Computed values

| formula | space group | system | functional | remark | result |
|---|---|---|---|---|---|
| TlLi₃ | No. 225 | after r2SCAN structural relaxation | r2SCAN + Boltzmann transport with a constant mean free path | this method missed its lab check | weak-field ordinary Hall coefficient at 295 K 0.621 ×10⁻¹⁰ m³/C |
| Pt₅Ti₃ | No. 72 | r2SCAN-optimized geometry with lattice parameters a < c < b | LAK + Boltzmann transport with a constant mean free path | the same calculation in r2SCAN missed its lab check | low-field ordinary Hall constant at 295 K for a field applied along the a direction (positive if hole-like) -0.074 ×10⁻¹⁰ m³/C; 295 K ordinary Hall coeff. (low field, B along b, − for electrons, + for holes) 1.51 ×10⁻¹⁰ m³/C; low-field ordinary Hall coefficient R_H at 295 K for B ∥ c 3.12 ×10⁻¹⁰ m³/C; ordinary R_H at 295 K (low-field limit, directional average, negative if electron-like) 1.52 ×10⁻¹⁰ m³/C |
| AlAu₂ | No. 62 | relaxed using the r2SCAN functional, b the shortest axis and c the longest | r2SCAN + Boltzmann transport with a constant relaxation time | this method missed its lab check on Hall coefficients for a constant mean free path | low-field ordinary Hall constant at 295 K for a field applied along the a direction (positive if hole-like) 1.22 ×10⁻¹⁰ m³/C; 295 K ordinary Hall coeff. (low field, B along b, − for electrons, + for holes) 0.561 ×10⁻¹⁰ m³/C; low-field ordinary Hall coefficient R_H at 295 K for B ∥ c 2.67 ×10⁻¹⁰ m³/C; ordinary R_H at 295 K (low-field limit, directional average, negative if electron-like) 1.48 ×10⁻¹⁰ m³/C |
| ZrPt | Cmcm | r2SCAN structure, axes a < c < b | r2SCAN + Boltzmann transport with a constant mean free path | this method missed its lab check; the lattice has imaginary phonons at 295 K in one or more functionals | low-field ordinary Hall constant at 295 K for a field applied along the a direction (positive if hole-like) -2.46 ×10⁻¹⁰ m³/C; 295 K ordinary Hall coeff. (low field, B along b, − for electrons, + for holes) -4.10 ×10⁻¹⁰ m³/C; low-field ordinary Hall coefficient R_H at 295 K for B ∥ c -1.20 ×10⁻¹⁰ m³/C; ordinary R_H at 295 K (low-field limit, directional average, negative if electron-like) -2.59 ×10⁻¹⁰ m³/C |